Calculated properties

When the gas-phase ion-pair formation e⁻ + BMe2(hfac) → BMe(hfac)⁺ + CH3⁻ + e⁻ (hfac: hexafluoroacetylacetonato) is calculated with ωB97M-V//ωB97X-D3(BJ) (remark: not checked against measurements), the thermodynamic threshold energy at 0 K is 9.20 eV.